First-principles data

| Crystal | Case | Functional | Remark | Result |
|---|---|---|---|---|
| gaseous Ir(hfac) | name: (hexafluoroacetylacetonato)iridium | G0W0@ωB97X-D3(BJ)//ωB97X-D3(BJ) | not checked against measurements | binding energy of occupied level 25, counted from the highest, with levels of like energy grouped 38.4 eV |
| gaseous CoF2(NH2) | name: amidodifluorocobalt | G0W0@ωB97X-D3(BJ)//ωB97X-D3(BJ) | not checked against measurements | binding energy of occupied level 25, counted from the highest, with levels of like energy grouped 35.1 eV; binding energy of occupied level 26, counted from the highest, with levels of like energy grouped 35.7 eV |
| gaseous Cu(O2CH)2 | name: bis(formato)copper | G0W0@ωB97X-D3(BJ)//ωB97X-D3(BJ) | not checked against measurements | binding energy of occupied level 25, counted from the highest, with levels of like energy grouped 20.9 eV; binding energy of occupied level 26, counted from the highest, with levels of like energy grouped 21.1 eV; binding energy of occupied level 27, counted from the highest, with levels of like energy grouped 30.9 eV; binding energy of occupied level 28, counted from the highest, with levels of like energy grouped 34.1 eV |
| gaseous TaCl4(NHtBu) | name: (tert-butylamido)tetrachlorotantalum | G0W0@ωB97X-D3(BJ)//ωB97X-D3(BJ) | not checked against measurements | binding energy of occupied level 25, counted from the highest, with levels of like energy grouped 25.1 eV; binding energy of occupied level 26, counted from the highest, with levels of like energy grouped 28.2 eV |